Formula	Symmetry	Case	Functional	Remark	Result
aqueous [TeOF5(OH)]²⁻ ion	-	pent. bipyramidal, mult. = 1	ωB97M-V/SMD//B3LYP-D4 with no outer waters	-	HOMO energy level (E_HOMO) -10.614 eV; E(LUMO) (may correspond to a diffuse state) -0.552 eV; continuum solvation free energy ΔG_solv -864.5 kJ mol⁻¹; μ about the COM 5.16 D
MoSe2/WSe2/MoSe2 trilayer with AbA CaC AbA stacking	-	anion positions in capital letters, lowest plane first, strained to remove the lattice mismatch	rev-vdW-DF2	not checked against measurements	calculated electronic band gap 1.07 eV
amorphous mixed oxide of indium, gallium and zinc in the atomic proportions 2:1:2	-	In atom (bonded to 6 O; to 5 O without the defect; 3.17 Å from the defect) at interstitial H (charge -1; as H on metal; nearest metals Ga at 1.7 Å, In at 1.9 Å, In at 3.0 Å, Ga at 3.0 Å and In at 3.2 Å)	r2SCAN meta-GGA	not checked against measurements; a learned potential made the glass; usually not the lowest form at this charge; without the cell's charged background, about 0.2 eV higher per unit of positive charge; with the core hole its sign may differ	initial-state chemical shift of the In 1s binding energy from its mean in the defect-free film 0.24 eV; In 1s BE shift (initial state only, same atom, defective minus pristine) -0.05 eV
amorphous In-Ga-Zn oxide (In:Ga:Zn = 5:1:3)	-	Zn atom (bonded to 4 O; to 5 O without the defect; 3.61 Å from the defect) at interstitial H (charge -1; as H on metal; nearest metals Zn at 1.7 Å, In at 1.9 Å, In at 2.9 Å, Zn at 3.1 Å and In at 3.5 Å)	HSE06 on r2SCAN geometries	such values missed their lab check; a learned potential made the glass; usually not the lowest form at this charge; includes a lasting rearrangement of the glass	⁶⁷Zn NQCC (C_Q) 41.6 MHz
NH2/TiN(111) (Ti-terminated, clean)	-	non-dissociative adsorption, θ = 1.08 nm⁻²	RPBE	the slab's magnetism is unchecked	shortest N(adsorbate)-Ti(surface) bond length 2.18 Å
defective SrTiO3 in the perovskite structure with 1 O vacancy and 1 Ti-site Zn per 4 f.u.	-	minimum-energy configuration among those examined, no residual stress, sp. gr. Cm	DFT (PBEsol)	not checked against measurements	wavenumber of the lowest-lying optic mode at the Brillouin-zone centre (19-atom cell, no LO–TO splitting) 51 cm^-1; highest zone-centre optical phonon frequency in the 19-atom cell without LO-TO splitting 850 cm^-1
amorphous mixed oxide of indium, gallium and zinc in the atomic proportions 10:1:1	-	O atom (of those within 4 Å) whose 1s level changes most at an O vacancy holding two H (charge 0)	HSE06 ΔSCF on r2SCAN geometries	not checked against measurements; a learned potential made the glass	mean O 1s binding energy of 4 sites minus that of all O atoms in the defect-free film -0.07 eV; shift in O 1s core-electron binding energy (ΔCEBE) from the O average of the film without defects, minimum of 4 sites -0.73 eV; shift in O 1s core-electron binding energy (ΔCEBE) from the O average of the film without defects, maximum of 4 sites 0.38 eV; O 1s ΔBE spread (1σ over 4 sites) 0.47 eV
β-gallium(III) oxide	C2/m	Ge replacing Ga, Ga tetrahedral site, q = +1, defect density 1e20 cm⁻³, without phonon–carrier scattering, orientation-averaged	HSE06 (partly with r2SCAN force constants) + T-matrix and Boltzmann transport	the same calculation in r2SCAN missed its lab check on dopants that give free carriers; the defect's scattering is probably a little low; probably a little high, from the phonon mesh	drop in κ_lat at T = 300 K 2.9 %; additional thermal resistivity at 300 K 1.8 m K/kW